Calculated properties

crystal & space group & case & functional & remark & result & experimental value \\
\hline
Pt$_2$Zn$_3$ intermetallic & No. 194 & - & PET-OMat-S (machine-learned potential) & - & formation energy -0.31 eV/atom & - \\
ZrSn$_2$S$_6$ (zirconium tin sulfide) & No. 12 & -2.25% biaxial strain in the (001) plane & HSE06@PBE & - & calculated band gap 1.75 eV & - \\
AlLuO$_3$ (aluminum lutetium oxide) & No. 156 & - & GGA-PBEsol & - & lowest optical phonon at the zone centre (negative if imaginary) 128.1 cm⁻¹; mean electronic relative permittivity 3.906; long-wavelength refractive index (mean over directions) 1.976; birefringence (extraordinary less ordinary index) -0.079 & AlLuO3 (Pnma): refractive index = 1.94 (298 K, Ce-activated) \\
Rb & Fm-3m & - & PBE+D3(BJ) & - & density of states within about 0.2 eV of the Fermi level 0.897 states/eV per atom; mean Fermi velocity 7.179 10⁵ m/s & - \\
HfTiMoN$_3$ (hafnium titanium molybdenum nitride) & No. 156 & - & GGA-PBEsol & - & formation energy -1.40 eV/atom & - \\
MgY$_2$GeO$_6$ & No. 123 & - & GGA-PBEsol & - & density 5.759 g/cm³; mean distance to the nearest neighbour 1.986 Å; lattice constant a 3.768 Å; lattice constant c 7.527 Å; mean distance from the Y site to its 12 nearest neighbours 2.671 Å & - \\
HfGeSi$_4$N$_8$ & No. 160 & -3% biaxial strain in the (10-10) plane, other dimensions held & GFN1-xTB (tight binding) & - & hole mass (harmonic mean over directions) 1.109 m_e; energy relative to the unstrained cell 29.99 meV/atom; mean in-plane stress, positive in tension -17.89 GPa & - \\
InGa$_3$P$_2$As$_2$ & No. 38 & - & LDA & - & mean electron effective mass 0.06 m_e & - \\
PdNiZn$_2$ intermetallic & No. 47 & - & optB88-vdW & - & density of states within about 0.2 eV of the Fermi level 0.285 states/eV per atom; mean Fermi velocity 7.907 10⁵ m/s & - \\
kappa-alumina & - & +1.2% biaxial strain in the (010) plane & r²SCAN & - & mean electron effective mass 0.38 m_e & - \\
Ga$_2$InAs$_2$Sb & No. 8 & - & r²SCAN & doubtful: the gap is so narrow that the bands may be crossed or inverted & calculated smallest direct gap 0.030 eV & - \\
Cd$_2$SO$_4$ & No. 13 & - & GGA-PBE & - & calculated band gap 1.74 eV & - \\